Ag3Cu5O4 (C2, monoclinic) was studied in DFT-PBEsol, where its volume per atom equals 14.4 A^3/atom.